DFT results

| formula | space group | system | method | remark | result |
|---|---|---|---|---|---|
| Sc<sub>2</sub>SBr<sub>2</sub> | P3m1, no. 156 | (0001) surface plane | r2SCAN+rVV10 | - | surface energy σ 0.30 J/m^2 |
| Al<sub>2</sub>Ca<sub>6</sub>O | C2/m, no. 12 | - | r²SCAN | - | ΔE<sub>f</sub> -0.81 eV per atom |
| Hf<sub>8</sub>C<sub>5</sub> | R-3m, no. 166 | - | r²SCAN | - | absolute ratio of negative- to positive-Grüneisen mode contributions to thermal expansion at 300 K, calculated with r²SCAN 0.00 %; orientationally averaged coefficient of linear thermal expansion α<sub>L</sub> at 300 K from fully quasiharmonic r²SCAN calculations 5.1 ppm/K |
| Zr3Ni3Sb4 | I-43d | - | GGA-PBEsol | - | ρ 8.50 g/cm3; energy relative to the most stable decomposition products -31 meV/atom |
| HgAg<sub>2</sub>GeSeS<sub>3</sub> | Pmn2<sub>1</sub>, no. 31 | - | r2SCAN+rVV10 | - | K<sub>0</sub> 55 GPa |
| Zr<sub>8</sub>O<sub>3</sub>N<sub>2</sub> | C2/m, no. 12 | - | r²SCAN | - | volume 14.8 Å³/atom |
| Sc<sub>5</sub>BSe<sub>4</sub> | R-3m, no. 166 | - | r2SCAN+rVV10 | - | shear modulus μ 50 GPa; Young's modulus 126 GPa |
| GaAlN2 | P3m1 | - | derived from first-order quasi-harmonic phonons in HSE06 (with r2SCAN's k-mesh correction) | - | HSE06 mismatch in average coefficient of linear thermal expansion at 300 K against a target of 17 × 10⁻⁶/K 13.75 ppm/K |
| Co<sub>3</sub>Fe<sub>5</sub> | Im-3m, no. 229 | - | r2SCAN, with independent particles | - | thin-film extinction coefficient (k) at λ = 365 nm 3.28; thin-film refractive index (n) at λ = 365 nm 2.83 |
| GaAs | - | temperature: 600 | Boltzmann equation in r2SCAN | - | average lattice thermal conductivity at 600 K from the Boltzmann transport equation with r2SCAN 19.43 W/m·K; κ<sub>lat</sub> along the lowest-conductivity axis (T = 600 K, BTE, r²SCAN) 19.43 W/m·K; ratio of maximum to minimum directional lattice thermal conductivity at 600 K from the Boltzmann transport equation with the r2SCAN functional 1.00; mean fractional phonon linewidth at T = 600 K from r²SCAN Boltzmann transport calculations 1.15 % |
| BaAg2GeS4 | I-42m | - | r²SCAN | - | magnetic moment 0.00 μB per atom |
| Mg<sub>6</sub>Li | R-3, no. 148 | (10-10) surface plane | r²SCAN | - | workfunction 3.77 eV |
| SmNi₂Ge₂ | I4/mmm | spin-orbit: if heavy | r²SCAN | - | ω<sub>ln</sub> 11.9 meV; intrinsic London penetration depth from r²SCAN, with any correction for spin-orbit coupling 49 nm; intrinsic coherence length ξ<sub>0</sub> (r²SCAN, SOC-corrected where applicable) 728 nm; r2SCAN λ⟨ω²⟩ with spin-orbit correction where applied 115 meV² |
| Sc2Zr5O13 | R3 | - | r2SCAN, for one domain at 0 K | - | unsigned longitudinal piezoelectric modulus d in the c direction 2.9 pC/N |
| Bi<sub>3</sub>Ir | Pnma, no. 62 | - | r²SCAN | - | volume 28.9 Å³/atom |
| calcite-type ScBO<sub>3</sub> | - | - | a thermal average over PBEsol's bands (fitted to HSE06's) | - | n-type conductivity effective mass from HSE06 bands 1.466 m_0 |
| ZnCdHg<sub>2</sub>S<sub>4</sub> | I-42m, no. 121 | - | Boltzmann equation in r2SCAN+rVV10 | - | fraction of the phonon thermal conductivity carried by interband tunneling at 300 K (r2SCAN BTE) 13.28 %; ratio of maximum to minimum directional lattice thermal conductivity at 300 K from the Boltzmann transport equation with the r2SCAN functional 1.83; κ<sub>lat</sub> along the lowest-conductivity axis (T = 300 K, BTE, r²SCAN) 0.67 W/m·K; mean fractional phonon linewidth at T = 300 K from r²SCAN Boltzmann transport calculations 4.23 %; average lattice thermal conductivity at 300 K from the Boltzmann transport equation with r2SCAN 1.04 W/m·K |
| GaZnAgS<sub>3</sub> | Cc, no. 9 | temperature: 300, bands: hse06, carriers: holes, doping: 19 | strained cells' stresses (r2SCAN) | - | longitudinal modulus used as AMSET input 105 GPa |
| TiCuAgTe<sub>3</sub> | C2/m, no. 12 | - | r2SCAN+rVV10 | - | r2SCAN phonon thermal conductivity in the a direction at 300 K from Boltzmann transport theory 1.28 W/m·K; component of the lattice thermal conductivity tensor along b at 300 K (DFT-r2SCAN, BTE) 2.16 W/m·K; c-axis phonon thermal conductivity κ<sub>ph</sub> at T = 300 K (Boltzmann transport equation, r²SCAN meta-GGA) 1.71 W/m·K; MFP below which phonons contribute 50% of κ<sub>lat</sub> at 300 K (r²SCAN, BTE) 52.2 nm; r2SCAN-BTE orientationally averaged lattice thermal conductivity at 300 K in the isotopically pure limit 1.74 W/m·K; 4-phonon to total scattering rate ratio for heat-carrying modes (phonon BTE, r2SCAN, 300 K) 9.0 % |
| ZnMnCr4S8 | F-43m | - | r²SCAN | - | magnetic moment 0.50 μB per atom |
| Hf<sub>3</sub>ScN<sub>4</sub> | Pm-3m, no. 221 | - | r²SCAN | - | lowest principal value of ρ<sub>e</sub>-ph at 300 K from the r2SCAN functional 12.18 uOhm cm; r2SCAN electrical resistivity anisotropy ratio (max/min) 1.00; electrical resistivity due to phonon scattering at 77 K, calculated with Ziman's formula and the r2SCAN functional 1.35 uOhm cm; r2SCAN phonon-limited TCR at 300 K 0.430 % per K; r2SCAN Drude scattering time τ at 300 K 6.1 fs; ħω_p (r²SCAN) 8.09 eV |
| orthorhombic IrSi | - | - | r²SCAN | - | rms Fermi velocity 5.00 10⁵ m/s; ω<sub>p</sub>,a 1.87 eV; plasma energy along the b direction 5.74 eV; plasma energy along the c direction 2.97 eV |
| TaTiSi | Fddd, no. 70 | - | r²SCAN | - | transport spin polarization (negative if minority spins dominate) 0.00 %; smallest principal plasma frequency 2.05 eV; intraband plasma frequency maximised over crystal directions 3.95 eV; ρλ product 15.6 10⁻¹⁶ Ω m²; ρ<sub>0λ</sub> along the optimal transport axis 11.2 10⁻¹⁶ Ω m²; ρλ along the worst axis 34.1 10⁻¹⁶ Ω m² |
| ScPrS<sub>3</sub> | Pnma, no. 62 | - | r2SCAN+rVV10 | - | volume 22.3 Å³/atom |
| CuBaTe<sub>2</sub> | P2<sub>1</sub>/c, no. 14 | - | r²SCAN | - | ρ 6.26 g/cm3; energy relative to the most stable decomposition products 95 meV/atom; cohesive energy per atom 3.63 eV per atom; electronic DOS g(E<sub>F</sub>) 0.11 per eV per atom |
| Dy₃CuSiS₇ | P6₃ | - | r²SCAN | 4f levels left out | calculated energy band gap 2.10 eV |
| TiSr<sub>4</sub>N<sub>4</sub> | P-1, no. 2 | - | AMSET without the carriers' screening of phonons (r2SCAN's bands fitted to HSE06's, with spin-orbit coupling) | - | POP share of the total hole scattering rate at 600 K (pure crystal) 97 %; best-to-worst-axis S²σ ratio at 600 K from AMSET, at the hole concentration that maximises the best-axis S²σ 2.6; maximum p-type power factor along the best axis at 600 K from AMSET 3.0 μW/(cm K²); AMSET-predicted p-type electrical conductivity at a carrier density of 10¹⁹ cm⁻³ and T = 600 K 3 S/cm; hole mobility at p = 10¹⁹ cm⁻³ and 600 K (AMSET) 2 cm²/Vs |
| MgWF6 | R-3 | - | r²SCAN | the magnetic order is undecided | magnetic moment 0.25 μB per atom |
| Tm<sub>2</sub>SrO<sub>4</sub> | Pnma, no. 62 | - | r²SCAN | - | shear modulus μ 77 GPa; Young's modulus 195 GPa |
| W<sub>2</sub>Bi<sub>3</sub>SbO<sub>12</sub> | P1, no. 1 | temperature: 900, doping: 19 | r2SCAN's bands with HSE06's correction to the gap (with spin-orbit coupling) | - | calculated CBM − VBM energy difference with spin-orbit interaction (negative for overlap) 2.71 eV |
| AlAsO<sub>4</sub> | P3<sub>1</sub>21, no. 152 | - | G0W0@r2SCAN | - | G₀W₀ valence-band complexity factor 2.8; G₀W₀ quasiparticle hole mass in the direction of smallest mass 4.39 m_0; maximum directional hole effective mass (G₀W₀) 16.35 m_0; assured Fermi surface complexity factor for holes from G0W0 2.8; assured valence-band density of states effective mass in the G0W0 approximation 9.44 m_0 |
| AlHgSbTe | R3m, no. 160 | - | strained cells' stresses (r2SCAN+rVV10) | - | longitudinal modulus used as AMSET input 79 GPa |